Calculated properties

According to r2SCAN, CrNi5Ir6 (space group C2/m) has a calculated band gap with spin-orbit coupling of 0.00 eV.
According to HSE06, HfTi2Ni4As4 (space group Pm) has a calculated band gap with spin-orbit coupling of 0.00 eV.
According to HSE06, IrAl3 (space group P4_2/mnm) has a calculated band gap with spin-orbit coupling of 0.00 eV.
According to r2SCAN, PtAsSe (space group P2_13) has a calculated band gap with spin-orbit coupling of 0.00 eV.
According to HSE06, La4Bi2N2S (space group C2/m) has a calculated band gap with spin-orbit coupling of 0.00 eV.
At the r2SCAN level, Y2NiSn3 (space group Cm) shows a calculated band gap with spin-orbit coupling of 0.00 eV.
According to r2SCAN, MgPtZn2 (space group I4/mmm) has a calculated band gap with spin-orbit coupling of 0.00 eV.
According to r2SCAN, RhPtB (space group Fdd2) has a calculated band gap with spin-orbit coupling of 0.00 eV.
According to r2SCAN, NiPt7Cu4 (space group P-3m1) has a calculated band gap with spin-orbit coupling of 0.00 eV.
At the HSE06 level, Ga2BiAs (space group I-42d) shows a calculated band gap with spin-orbit coupling of 0.00 eV.
According to r2SCAN, Sc4Sb2O (space group I4/mmm) has a calculated band gap with spin-orbit coupling of 0.00 eV.
At the r2SCAN level, CePtGa (space group Pnma) shows a calculated band gap with spin-orbit coupling of 0.00 eV.